r2SCAN+rVV10 predicts that the reaction O-H* + HfCp(OMe)3 → O-Hf(OMe)3* + CpH (HfCp(OMe)3 = (cyclopentadienyl)trimethoxohafnium) at a full inhibitor layer of butanethiol (bound by BuSH + OH* → C4H9S* + H2O; 3.3 per nm²), less one molecule per cell, on a-HfO<sub>2</sub> with an OH site density of 6.7 sites/nm² (surface cell area 1.19 nm²) (remark: one patch of a glass that a learned potential made) has a H–C distance between the reacting atoms in the transition state of 1.35 Å, a Hf–O distance between the reacting atoms in the transition state of 2.03 Å, an O–H distance between the reacting atoms in the transition state of 1.29 Å, a r<sub>TS</sub>(Hf–C), shortest of 5 reacting contacts of 2.74 Å and a largest of 5 reacting Hf–C interatomic distances at the saddle point of 3.74 Å.